Computed values

compound & symmetry & functional & remark & result \\
\hline
CrHPO$_3$·2H$_2$O & P2$_1$2$_1$2$_1$, no. 19 & r²SCAN+U and HSE06 & signs depend on the cell's orientation & piezoelectric stress constant (e$_{14}$) 0.01 C m⁻²; piezoelectric stress constant (e$_{25}$) 0.00 C m⁻²; piezoelectric stress constant (e$_{36}$) -0.24 C m⁻² \\
AgScP2O7 & C2 & r²SCAN & signs depend on the cell's orientation & piezoelectric stress constant (e$_{14}$) -0.19 C m⁻²; piezoelectric stress constant (e$_{16}$) 0.51 C m⁻²; piezoelectric stress constant (e$_{21}$) 0.15 C m⁻²; piezoelectric stress constant (e$_{22}$) -0.01 C m⁻²; piezoelectric stress constant (e$_{23}$) 0.07 C m⁻²; piezoelectric stress constant (e$_{25}$) 0.08 C m⁻² \\
Cd4TeSe2S & I-42m & r²SCAN+rVV10 and r²SCAN & signs depend on the cell's orientation & piezoelectric stress constant (e$_{14}$) 0.21 C m⁻²; piezoelectric stress constant (e$_{36}$) 0.19 C m⁻² \\
SrAsO$_3$ & P1, no. 1 & r²SCAN & signs depend on the cell's orientation & piezoelectric stress constant (e$_{11}$) -0.17 C m⁻²; piezoelectric stress constant (e$_{12}$) -0.03 C m⁻²; piezoelectric stress constant (e$_{13}$) -0.08 C m⁻²; piezoelectric stress constant (e$_{14}$) 0.22 C m⁻²; piezoelectric stress constant (e$_{15}$) -0.21 C m⁻²; piezoelectric stress constant (e$_{16}$) 0.01 C m⁻² \\
CsZn₂BO₃Cl₂ & R32 & r²SCAN & signs depend on the cell's orientation & piezoelectric stress constant (e$_{11}$) 0.12 C m⁻²; piezoelectric stress constant (e$_{14}$) -0.01 C m⁻² \\
ZnGe(SO$_4$)$_3$ & R3c, no. 161 & r²SCAN & signs depend on the cell's orientation & piezoelectric stress constant (e$_{15}$) -0.14 C m⁻²; piezoelectric stress constant (e$_{22}$) 0.14 C m⁻²; piezoelectric stress constant (e$_{31}$) 0.01 C m⁻²; piezoelectric stress constant (e$_{33}$) 0.06 C m⁻² \\
Ba4Bi2O & I4mm & r²SCAN+rVV10 and r²SCAN & signs depend on the cell's orientation & piezoelectric stress constant (e$_{15}$) 0.12 C m⁻²; piezoelectric stress constant (e$_{31}$) -0.02 C m⁻²; piezoelectric stress constant (e$_{33}$) 0.73 C m⁻² \\
MgZn3Se4 & P-43m & r²SCAN & signs depend on the cell's orientation & piezoelectric stress constant (e$_{14}$) 0.06 C m⁻² \\